DFT results

Formula	Space group	Functional	Result
Sm<sub>2</sub>B<sub>4</sub>O<sub>9</sub>	P-1	r2SCAN	DOS effective mass m<sub>d</sub>* of the conduction band 6.0 mₑ; effective density of states in the conduction band at 300 K 3.7e+20 per cm³; spacing of the two lowest CBs 0.26 eV; effective mass of holes 7.2 mₑ; hole density-of-states effective mass 8.5 mₑ; N<sub>v</sub> at 300 K 6.2e+20 per cm³
Ga<sub>2</sub>SrI<sub>6</sub>	R3	r2SCAN+rVV10	DOS effective mass m<sub>d</sub>* of the conduction band 4.3 mₑ; effective density of states in the conduction band at 300 K 2.3e+20 per cm³; spacing of the two lowest CBs 0.57 eV; effective mass of holes 2.4 mₑ; hole density-of-states effective mass 5.1 mₑ; N<sub>v</sub> at 300 K 2.9e+20 per cm³
Cs<sub>5</sub>H<sub>3</sub>I<sub>2</sub>	C2/m	r2SCAN+rVV10	DOS effective mass m<sub>d</sub>* of the conduction band 1.6 mₑ; effective density of states in the conduction band at 300 K 5.1e+19 per cm³; spacing of the two lowest CBs 0.11 eV; effective mass of holes 5.8 mₑ; hole density-of-states effective mass 6.2 mₑ; N<sub>v</sub> at 300 K 3.9e+20 per cm³
CuTl<sub>2</sub>SbS<sub>4</sub>	I-4	r2SCAN+rVV10	DOS effective mass m<sub>d</sub>* of the conduction band 0.90 mₑ; effective density of states in the conduction band at 300 K 2.1e+19 per cm³; spacing of the two lowest CBs 1.39 eV; effective mass of holes 0.90 mₑ; hole density-of-states effective mass 1.3 mₑ; N<sub>v</sub> at 300 K 3.8e+19 per cm³
CdTl<sub>2</sub>K<sub>2</sub>F<sub>6</sub>	C2/m	r2SCAN	DOS effective mass m<sub>d</sub>* of the conduction band 1.0 mₑ; effective density of states in the conduction band at 300 K 2.5e+19 per cm³; spacing of the two lowest CBs 0.52 eV; effective mass of holes 2.1 mₑ; hole density-of-states effective mass 2.6 mₑ; N<sub>v</sub> at 300 K 1e+20 per cm³
BeAgKCl<sub>4</sub>	P2<sub>1</sub>/m	r2SCAN+rVV10	DOS effective mass m<sub>d</sub>* of the conduction band 0.49 mₑ; effective density of states in the conduction band at 300 K 8.6e+18 per cm³; spacing of the two lowest CBs 0.79 eV; effective mass of holes 15 mₑ; hole density-of-states effective mass 20 mₑ; N<sub>v</sub> at 300 K 2.2e+21 per cm³
UInHgCl<sub>6</sub>	P-31c	r2SCAN+rVV10	DOS effective mass m<sub>d</sub>* of the conduction band 15 mₑ; effective density of states in the conduction band at 300 K 1.5e+21 per cm³; gap to the next-higher conduction band in the same spin channel 0.00 eV; effective mass of holes 4.8 mₑ; hole density-of-states effective mass 4.1 mₑ; N<sub>v</sub> at 300 K 2.1e+20 per cm³
Ni<sub>3</sub>P<sub>2</sub>O<sub>8</sub>	P2<sub>1</sub>/c	r2SCAN+U	DOS effective mass m<sub>d</sub>* of the conduction band 22 mₑ; effective density of states in the conduction band at 300 K 2.6e+21 per cm³; gap to the next-higher conduction band in the same spin channel 0.02 eV; effective mass of holes 11 mₑ; hole density-of-states effective mass 9.3 mₑ; N<sub>v</sub> at 300 K 7.2e+20 per cm³
ZrCuRbSe<sub>2</sub>S	Cmcm	r2SCAN	DOS effective mass m<sub>d</sub>* of the conduction band 2.0 mₑ; effective density of states in the conduction band at 300 K 7e+19 per cm³; spacing of the two lowest CBs 0.00 eV; effective mass of holes 0.57 mₑ; hole density-of-states effective mass 1.0 mₑ; N<sub>v</sub> at 300 K 2.6e+19 per cm³
KBiSe2	R-3m	r2SCAN+rVV10	DOS effective mass m<sub>d</sub>* of the conduction band 0.31 mₑ; effective density of states in the conduction band at 300 K 4.3e+18 per cm³; spacing of the two lowest CBs 1.25 eV; effective mass of holes 1.5 mₑ; hole density-of-states effective mass 11 mₑ; N<sub>v</sub> at 300 K 8.6e+20 per cm³
RuAgCl<sub>6</sub>	R-3	r2SCAN	DOS effective mass m<sub>d</sub>* of the conduction band 1.8 mₑ; effective density of states in the conduction band at 300 K 6.1e+19 per cm³; gap to the next-higher conduction band in the same spin channel 0.11 eV; effective mass of holes 4.7 mₑ; hole density-of-states effective mass 9.3 mₑ; N<sub>v</sub> at 300 K 7.2e+20 per cm³
Mn<sub>2</sub>Ba<sub>2</sub>Sb<sub>2</sub>O	P6<sub>3</sub>/mmc	r2SCAN+rVV10	DOS effective mass m<sub>d</sub>* of the conduction band 1.0 mₑ; effective density of states in the conduction band at 300 K 2.6e+19 per cm³; gap to the next-higher conduction band in the same spin channel 0.00 eV; effective mass of holes 0.92 mₑ; hole density-of-states effective mass 1.9 mₑ; N<sub>v</sub> at 300 K 6.4e+19 per cm³
FeY<sub>6</sub>Br<sub>10</sub>	P-1	r2SCAN+rVV10	DOS effective mass m<sub>d</sub>* of the conduction band 2.1 mₑ; effective density of states in the conduction band at 300 K 7.5e+19 per cm³; gap to the next-higher conduction band in the same spin channel 0.17 eV; separation between E<sub>c</sub>↑ and E<sub>c</sub>↓ 0.79 eV; effective mass of holes 5.9 mₑ; hole density-of-states effective mass 3.7 mₑ
CsPbI2Cl	P4/mmm	r2SCAN+rVV10	DOS effective mass m<sub>d</sub>* of the conduction band 0.62 mₑ; effective density of states in the conduction band at 300 K 1.2e+19 per cm³; spacing of the two lowest CBs 0.00 eV; effective mass of holes 0.17 mₑ; hole density-of-states effective mass 0.16 mₑ; N<sub>v</sub> at 300 K 1.7e+18 per cm³
Tb$_7$CoI$_{12}$	R-3	r2SCAN+rVV10	DOS effective mass m<sub>d</sub>* of the conduction band 5.0 mₑ; effective density of states in the conduction band at 300 K 2.8e+20 per cm³; spacing of the two lowest CBs 0.28 eV; effective mass of holes 2.5 mₑ; hole density-of-states effective mass 6.6 mₑ; N<sub>v</sub> at 300 K 4.2e+20 per cm³
La3PdO6	R-3	r2SCAN	DOS effective mass m<sub>d</sub>* of the conduction band 21 mₑ; effective density of states in the conduction band at 300 K 2.5e+21 per cm³; gap to the next-higher conduction band in the same spin channel 0.00 eV; hole density-of-states effective mass 30 mₑ; N<sub>v</sub> at 300 K 4e+21 per cm³; energy separation to the next valence band of the same spin 0.00 eV
Tl<sub>2</sub>Se<sub>3</sub>	C2/c	r2SCAN+rVV10	DOS effective mass m<sub>d</sub>* of the conduction band 0.38 mₑ; effective density of states in the conduction band at 300 K 5.8e+18 per cm³; spacing of the two lowest CBs 0.69 eV; effective mass of holes 0.81 mₑ; hole density-of-states effective mass 2.0 mₑ; N<sub>v</sub> at 300 K 7.3e+19 per cm³
FeMg<sub>3</sub>Si<sub>2</sub>O<sub>8</sub>	Pmc2<sub>1</sub>	r2SCAN+U	DOS effective mass m<sub>d</sub>* of the conduction band 0.56 mₑ; effective density of states in the conduction band at 300 K 1.1e+19 per cm³; gap to the next-higher conduction band in the same spin channel 0.29 eV; hole density-of-states effective mass 35 mₑ; N<sub>v</sub> at 300 K 5.2e+21 per cm³; energy separation to the next valence band of the same spin 0.00 eV
Tl<sub>2</sub>KRbTe<sub>2</sub>	P-3m1	r2SCAN+rVV10	DOS effective mass m<sub>d</sub>* of the conduction band 1.9 mₑ; effective density of states in the conduction band at 300 K 6.6e+19 per cm³; spacing of the two lowest CBs 0.65 eV; effective mass of holes 0.55 mₑ; hole density-of-states effective mass 1.3 mₑ; N<sub>v</sub> at 300 K 3.8e+19 per cm³
Al<sub>10</sub>PtBa<sub>3</sub>O<sub>20</sub>	C2/m	r2SCAN	DOS effective mass m<sub>d</sub>* of the conduction band 20 mₑ; effective density of states in the conduction band at 300 K 2.2e+21 per cm³; spacing of the two lowest CBs 0.16 eV; effective mass of holes 3.2 mₑ; hole density-of-states effective mass 5.0 mₑ; N<sub>v</sub> at 300 K 2.8e+20 per cm³
Mn2TiO4	P4322	r2SCAN+U	DOS effective mass m<sub>d</sub>* of the conduction band 2.4 mₑ; effective density of states in the conduction band at 300 K 9.2e+19 per cm³; gap to the next-higher conduction band in the same spin channel 0.02 eV; separation between E<sub>c</sub>↑ and E<sub>c</sub>↓ 0.15 eV; effective mass of holes 3.1 mₑ; hole density-of-states effective mass 2.2 mₑ
PtH<sub>2</sub>Br<sub>4</sub>	P-1	r2SCAN+rVV10	DOS effective mass m<sub>d</sub>* of the conduction band 1.8 mₑ; effective density of states in the conduction band at 300 K 6.3e+19 per cm³; spacing of the two lowest CBs 2.38 eV; effective mass of holes 1.7 mₑ; hole density-of-states effective mass 3.7 mₑ; N<sub>v</sub> at 300 K 1.8e+20 per cm³
C2H5N2Cl	Cmc21	r2SCAN+rVV10	DOS effective mass m<sub>d</sub>* of the conduction band 4.9 mₑ; effective density of states in the conduction band at 300 K 2.7e+20 per cm³; spacing of the two lowest CBs 0.00 eV; effective mass of holes 7.4 mₑ; hole density-of-states effective mass 16 mₑ; N<sub>v</sub> at 300 K 1.6e+21 per cm³
Rb<sub>2</sub>Fe(SO<sub>4</sub>)<sub>2</sub>·6H<sub>2</sub>O Tutton salt	-	r2SCAN+U	DOS effective mass m<sub>d</sub>* of the conduction band 7.5 mₑ; effective density of states in the conduction band at 300 K 5.1e+20 per cm³; gap to the next-higher conduction band in the same spin channel 0.00 eV; separation between E<sub>c</sub>↑ and E<sub>c</sub>↓ 0.02 eV; hole density-of-states effective mass 23 mₑ; N<sub>v</sub> at 300 K 2.7e+21 per cm³